Simulation summary

tetragonal Zr2Zn2Ag2InAl in P-4m2 by PBEsol → formation enthalpy -0.16 eV per atom